tetragonal Ca₂Pt₄GaSn₃ (#115) was studied in OFR2, where its DOS near E_F (about ±0.4 eV) equals 0.483 states/eV per atom.
Within hybrid DFT (HSE06), the (100) face of tetragonal CaLa₂As₂ (#127) (8.0 Å thick layer) is found to have a workfunction of 2.97 eV.